HSE06 on r2SCAN geometries predicts that an O atom (bonded to 1 In and 2 Zn; 3.51 Å from the defect) at interstitial H (charge -1; as a hydroxyl; nearest metals Zn at 2.3 Å, In at 2.5 Å, In at 2.6 Å, In at 3.0 Å and Ga at 3.5 Å) in InGaZnO₄ (amorphous, low density, 5.53 g/cm³) (remark: such values missed their lab check; a learned potential made the glass; metals trap two of the electrons, and in HSE06 such forms are almost never as stable as charge +1; includes a lasting rearrangement of the glass) has a C_Q(¹⁷O) of 4.00 MHz.